Simulation summary

Al6P2As3Sb (P3m1), substitutional selenium on the arsenic site (site 3 of 3), 1 out of 12 by r²SCAN → calculated electronic gap between occupied and empty levels 0.000 eV
NbAlC (P4/nmm) by PET-OMAD-S (machine-learned potential) → atomic volume 12.9 Å³ per atom
BaMgAuGa2 (Imm2) by PET-OMAD-S (machine-learned potential) → formation energy per atom -0.51 eV per atom
GaTaO4 (Pnc2), neutral vacancy on the gallium sublattice, 24-atom host supercell by AM05 → total magnetic moment per cell 3 μ_B, maximum site-projected spin moment 0.566 μ_B
Zr2NiCu (P2_1/m), (010) slab, t_film = 4.1 Å by GGA-PBEsol → surface energy σ 1.92 J m⁻²
MoAlGe (Fmm2) by vdW-DF3-opt2 → density of states within about 0.4 eV of the Fermi energy 0.618 states/eV per atom
Sc4SeS3 (Cmmm), substitutional phosphorus on the sulfur site (site 1 of 2), 1 out of 12 by r2SCAN+SOC → density of states within about 0.4 eV of the Fermi energy 0.474 states/eV per atom
Sr3PdGa3 (P-1), neutral vacancy on the gallium sublattice (next to 2 Ga), 28-atom cell, μi = μi(pure element) by GGA-PBEsol → defect formation enthalpy ΔHf 1.07 eV
Pd3Se8 (R-3), substitutional iron on the palladium site, 1 out of 9 by vdW-DF2 → density of states within about 0.4 eV of the Fermi energy 0.533 states/eV per atom
Tl3FeCl5 (Fmmm), substitutional manganese on the thallium site (9-fold site), 1 out of 12 by BLYP+U → total magnetic moment per cell 20 μ_B, maximum site-projected spin moment 4.496 μ_B
Hf2TaNbC4 (I4/mmm) by r²SCAN → density of states within about 0.4 eV of the Fermi energy 0.261 states/eV per atom
GaB2N3 (Amm2) by r2SCAN+rVV10 → hole conductivity effective mass (directional harmonic mean) 2.096 m_e
Pb8Sn2Se3S3Te4 (Amm2) by r²SCAN → atomic volume 30.8 Å³ per atom
Sr3Pt4Al4 (I-42m), neutral Pt interstitial, 33-atom cell, from the pure elements by SevenNet-0 (machine-learned potential) → defect formation enthalpy ΔHf 0.31 eV
AgCrTe2 (R-3m), (10-10) slab, t_film = 5.7 Å by r2SCAN+rVV10 → electron work function 5.11 eV
ScIrGa2 (Cmcm), (110) slab, t_film = 7.7 Å by rMS-RPBEl (remark: doubtful: it includes the strain energy of another functional's geometry) → surface energy σ 1.84 J m⁻²
BaMgPF (P4/nmm), (100) slab, t_film = 8.6 Å by HSE → mean NN distance 2.523 angstrom, slab thickness between the outermost nuclei 6.469 angstrom, shortest interatomic distance 2.444 angstrom
LaCu2Al3 (P6/mmm) by r²SCAN → density of states within about 0.4 eV of the Fermi energy 0.292 states/eV per atom
Ni6BSi2 (P31m), neutral Ni vacancy (13-fold site), 27-atom cell by r²SCAN → density of states within about 0.4 eV of the Fermi energy 0.453 states/eV per atom
Y3Ag2Al (P-3m1), (10-10) slab, t_film = 4.4 Å by HSE → density of states within about 0.2 eV of the Fermi energy 0.805 states/eV per atom
Mo4SSe2Te5 (Cm), Br substituting for Se (site 2 of 2), 1 in 4 by LDA (remark: doubtful: it includes the strain energy of another functional's geometry) → substitution energy 0.70 eV
GeSi4 (I-4m2), neutral Si vacancy (site 2 of 5), 50-atom cell, Si-rich by PET-OMat-S (machine-learned potential) → defect formation enthalpy ΔHf 3.58 eV
Ga3AlNP3 (P3m1), neutral Ga interstitial, 32-atom cell, from the pure elements by HSE (remark: doubtful: it includes the strain energy of another functional's geometry) → defect formation enthalpy ΔHf 2.06 eV
PdNi2Zn3, slab cut parallel to the (110) plane, approximately 8 Å thick, with Pt on the outermost Ni sites by r²SCAN → calculated electronic band gap 0.00 eV
VAl4O7 (Cmcm), neutral vacancy on the vanadium sublattice, 48-atom host supercell by HSE → calculated electronic gap between occupied and empty levels 0.115 eV, total magnetic moment per cell 7 μ_B, maximum site-projected spin moment 2.066 μ_B
CdCl2-type CdBr2, freestanding sheet, 2 monolayers by r2SCAN+D3(BJ) → E_vac − E_CBM 3.86 eV
CaSc2Pt3 (P4/mmm), Co substituting for Pt (14-fold site), 1 in 12 by PET-OMat-S (machine-learned potential) → substitution energy 1.85 eV
MoRh7 (Fm-3m), neutral vacancy on the rhodium sublattice (next to 2 Mo and 10 Rh), supercell size: 32 atoms, chemical potential limit: Mo-rich by MACE-MPA-0 (machine-learned potential) → defect formation enthalpy ΔHf 2.02 eV
Mg4Ag5Bi (P4/mmm), (110) surface, 7.1 Å film by GGA-PBEsol → surface energy σ 0.80 J m⁻²
VNICl3 (P-1), sheet, 1 layer by HISS → ionization potential (IP) 7.82 eV
NiTi2O5 (Cmcm) by SevenNet-l3i5 (machine-learned potential) → Hill shear modulus 58.59 GPa, Hill-averaged Young's modulus 156.8 GPa, Poisson's ratio (Voigt–Reuss–Hill average) 0.338, longitudinal sound speed in the polycrystalline material 7.558 km s⁻¹, isotropic aggregate VS 3.736 km s⁻¹, Debye temperature from elastic constants 551.7 K
Nb4C5 (I4/m) by r²SCAN → crystallographic density Dx 6.542 g cm⁻³, mean NN distance 2.153 angstrom, a 7.066 angstrom, unit-cell edge length c 4.390 angstrom, mean Nb–neighbor distance (6 nearest neighbors) 2.211 angstrom